r2SCAN run on Si0.5Ge0.5 (100) (2×1) dimer-reconstructed surface, one H per dimer atom, with 6.5 extra O/nm², recoil ejection of SiO from the surface, kick along the outward normal to the group SiO as a whole with ligands that it shared with its neighbours, which has 2 Si-Si, 1 Si-Ge and 1 O-Si bonds to the surface and whose Si lies 3.56 Å below the highest atom, 1.22 nm² cell at 0 K finished: average Si–Si bond distance to the substrate before the kick = 2.34 Å, interatomic distance in the Si–Ge bond to the surface before momentum transfer = 2.40 Å, interatomic distance in the O–Si bond to the surface before momentum transfer = 1.64 Å, intra-group Si-O bond length in the unkicked structure = 1.65 Å, sum of Bader charges over the group's atoms prior to recoil = -0.72 e